At the r²SCAN+rVV10 level, the reaction PCl3(g) → PCl2* + Cl* (dissociative adsorption) at the two atoms of one dimer (bare Si and bare Si) on otherwise Cl-covered Si(001)-2×1 (2.36 nm² cell) shows a ZPE correction to the activation energy relative to the adsorbed state of -0.04 eV, a zero-point energy of the transition state relative to that of the isolated reactants of 0.01 eV, a ZPE correction to E_ads (before reaction) of 0.05 eV and a zero-point correction to the reaction energy (from the separated reactants to the product) of 0.05 eV.
According to r²SCAN+rVV10, the reaction O-HfCl3* + tBuOH → O-HfCl2(OtBu)* + HCl (co-reactant's ligand exchange; following O-H* + HfCl4 → O-HfCl3* + HCl; the grafted Hf is bonded to one O and one OH of the surface) on α-cristobalite SiO2(101) surface with a single-silanol density of 4.9 nm⁻² (1.63 nm² cell) has a ZPE correction to the activation barrier, relative to the adsorbed state of -0.08 eV, a ΔZPE of the transition state relative to the separated reactants of -0.08 eV, a ΔZPE_ads before reaction of 0.00 eV and a ZPE(separated products) − ZPE(separated reactants) of -0.16 eV.
According to r²SCAN+rVV10, the reaction F* + H* → HF(g) (recombinative desorption) at two bonded surface atoms (Ge-F and Ge-H) on H-terminated Si(110) except at the reaction site (1.25 nm² cell) has an E_ZPE(TS) − E_ZPE(initial state) of -0.08 eV and a change in the reaction energy on including ZPE, with the products fully separated of -0.02 eV.
According to r²SCAN+rVV10, the etch step (*Ge)2(*GeH)GeF + H2O(g) → (*Ge)(*GeH)GeF(OH) + *GeH (H2O breaking the Ge-Ge back bond) on germanium (100) surface in the 2×1 reconstruction with one hydrogen atom at each end of every dimer (1.28 nm² cell) has a zero-point energy correction to the barrier relative to the adsorbed reactant of -0.12 eV, a ZPE(TS) − ZPE(separated reactants) of -0.07 eV, a ZPE correction to E_ads (before reaction) of 0.06 eV and a ZPE(product) − ZPE(separated reactants) of -0.01 eV.